Calculated properties

Calculations on the (10-10) face of Ta$_{2}$W (P-3m1) (7.9 Å film) with HISS (remark: doubtful: it includes the strain energy of another functional's geometry) yield a γ$_{surf}$ of 3.64 J/m2.